Simulation summary

Cu3TaTe4 (space group P-43m) by r2SCAN with spin-orbit coupling => overall share of the conduction edge's spins on one axis in r2SCAN 33 %, valley splitting of the valence edge in r2SCAN 0.000 meV